Compound; Space group; System; Functional; Remark; Result
BiSc₄Se₃; I4/mmm; -; DFT-HSE06; -; "electronic DOS in a window of about ±0.2 eV centered on the Fermi energy 0.410 states/eV per atom; Hill shear modulus 41.96 GPa; modulus of elasticity (Hill average) 107.4 GPa; second-order elastic constant C11 182.2 GPa; second-order elastic constant C12 31.06 GPa; second-order elastic constant C13 27.54 GPa"
IrZrSi; P6̄2m; -; HISS; -; electronic DOS in a window of about ±0.2 eV centered on the Fermi energy 0.305 states/eV per atom
LiPd₈; I4/mmm; constrained to the Pd₈Cu lattice; DFT-r2SCAN; -; "electronic DOS in a window of about ±0.2 eV centered on the Fermi energy 1.215 states/eV per atom; Hill shear modulus 54.34 GPa; modulus of elasticity (Hill average) 146.8 GPa; second-order elastic constant C11 256.3 GPa; second-order elastic constant C12 92.77 GPa; second-order elastic constant C13 141.8 GPa"
Co₄ReTi; F4̄3m; constrained to the TiMnCo₄ lattice; DFT-PBEsol; -; "electronic DOS in a window of about ±0.2 eV centered on the Fermi energy 1.774 states/eV per atom; spin polarization around the Fermi energy -12.03 %; maximum site-projected spin moment 0.538 μB"
PbCd₂SiAs₄; I4̄2m; -; GAM; -; electronic DOS in a window of about ±0.2 eV centered on the Fermi energy 0.206 states/eV per atom
SnIn₂Cu₂Sb; R3m; constrained to the Au₂In₂SnSb lattice; r2SCAN+rVV10; doubtful; electronic DOS in a window of about ±0.2 eV centered on the Fermi energy 0.368 states/eV per atom
ZrSrPI; R3m; -; sX-LDA; doubtful: the average over energy may be far from the value at the Fermi level itself, and can even change the other way; electronic DOS in a window of about ±0.2 eV centered on the Fermi energy 0.340 states/eV per atom
D019 SnNi₃; -; at p = 2 GPa; DFT-r2SCAN; -; electronic DOS in a window of about ±0.2 eV centered on the Fermi energy 0.560 states/eV per atom
Mn₃Mo; Cmcm; -; DFT-PBEsol; -; "electronic DOS in a window of about ±0.2 eV centered on the Fermi energy 1.184 states/eV per atom; spin polarization around the Fermi energy 63.54 %; maximum site-projected spin moment 2.358 μB"
BiYLa₂Te₂; Imm2; under uniaxial strain of +2.4% in the [001] direction; AM05; -; electronic DOS in a window of about ±0.2 eV centered on the Fermi energy 0.592 states/eV per atom
CaIrInSn; Cmc21; at 2 GPa; r2SCAN+SOC; -; electronic DOS in a window of about ±0.2 eV centered on the Fermi energy 0.433 states/eV per atom
Fe6IrGa; R-3m; -; r2SCAN+rVV10; -; "electronic DOS in a window of about ±0.2 eV centered on the Fermi energy 0.493 states/eV per atom; spin polarization around the Fermi energy -30.02 %; maximum site-projected spin moment 2.976 μB"
Mg₃Au₄Co; I4/mmm; -; BEEF-vdW; -; "electronic DOS in a window of about ±0.2 eV centered on the Fermi energy 0.608 states/eV per atom; spin polarization around the Fermi energy -51.56 %; maximum site-projected spin moment 1.703 μB"
Bi₂ScS₄; R3̄m; -; DFT-r2SCAN; -; electronic DOS in a window of about ±0.2 eV centered on the Fermi energy 0.395 states/eV per atom
Lu₄GeAsSe₂; P2/m; -; DFT-r2SCAN; -; electronic DOS in a window of about ±0.2 eV centered on the Fermi energy 0.203 states/eV per atom
Co₂LaSiN; Cmcm; -; DFT-r2SCAN; -; electronic DOS in a window of about ±0.2 eV centered on the Fermi energy 0.994 states/eV per atom
V2Fe3Ni3; Pmmm; -; DFT-r2SCAN; doubtful; "electronic DOS in a window of about ±0.2 eV centered on the Fermi energy 0.552 states/eV per atom; spin polarization around the Fermi energy -88.99 %; maximum site-projected spin moment 2.585 μB"
CuZnGa2; Cmcm; -3% biaxial strain in the (010) plane, other dimensions held; HSE12+SOC; -; "electronic DOS in a window of about ±0.2 eV centered on the Fermi energy 0.219 states/eV per atom; total energy per atom referenced to zero strain 17.34 meV per atom; average of the two in-plane principal stresses (tension taken as positive) -6.016 GPa"
InIr₂Nb₂; P4/mbm; constrained to the Nb₂Co₂In lattice; BEEF-vdW; -; electronic DOS in a window of about ±0.2 eV centered on the Fermi energy 0.598 states/eV per atom
Ni₃Sr₄As; Pmm2; -; r2SCAN+rVV10; -; electronic DOS in a window of about ±0.2 eV centered on the Fermi energy 0.532 states/eV per atom
Cu₃HgPd; C2/c; -; DFT-PBEsol; -; electronic DOS in a window of about ±0.2 eV centered on the Fermi energy 0.301 states/eV per atom
NiLa; Cmcm; -; r2SCAN+rVV10; -; "electronic DOS in a window of about ±0.2 eV centered on the Fermi energy 0.805 states/eV per atom; average Fermi velocity 4.109 10⁵ m/s"
Mn₅VTa₄; P4/mmm; +2% equibiaxial strain in (001); optB88-vdW; -; electronic DOS in a window of about ±0.2 eV centered on the Fermi energy 0.334 states/eV per atom
GeBi2Se4; R-3m; +0.8% biaxial strain in the (0001) plane; OFR2; -; electronic DOS in a window of about ±0.2 eV centered on the Fermi energy 0.442 states/eV per atom